DFT results

[LDA] ZrNbW2N4 [Pmm2]: density of states within about 0.2 eV of the Fermi level = 0.301 states/eV per atom
[vdW-DF2] LaHf3 [P-6m2]: density of states within about 0.2 eV of the Fermi level = 1.141 states/eV per atom, mean Fermi velocity = 2.425 10⁵ m/s